r²SCAN gives Pd₂Mg₄La (#136) a quadrupole coupling size (Mg) of 6.57 MHz, a highest NQR line (Mg) of 1.92 MHz, a field gradient Vzz (Pd) of 9.32 ×10²¹ V/m², a field gradient's asymmetry (Pd) of 0.39, a quadrupole coupling size (Pd) of 149 MHz and a highest NQR line (Pd) of 43.4 MHz.